B$_{2}$Fe$_{5}$ (space group Cmmm), (100) facet, 4.3 Å thin film; hybrid DFT (HSE06); E$_{vac}$ − E$_{F}$: 3.79 eV